rhombohedral Pd4Se5S3 (R3, #146) / SevenNet-0 (machine-learned potential) (remark: doubtful: the cell and its end members may not have kept one structure) / energy of mixing from PdSe2 and PdS2 in the Pa-3 structure: 6.254 meV/atom
rhombohedral Pd4Se7S (R3, #146) / r2SCAN (remark: doubtful: it includes the strain energy of another functional's geometry) / energy of mixing from PdSe2 and PdS2 in the Pa-3 structure: 8.930 meV/atom